Computed values

Compound; Symmetry; Functional; Result; experiment
TaPt3; P21/m; revTPSS; formation energy per atom -0.7 eV per atom; -
orpiment (As2S3); P21/c; vdW-DF-cx; theoretical energy band gap 1.5 eV; band gap 2.5 eV (monoclinic)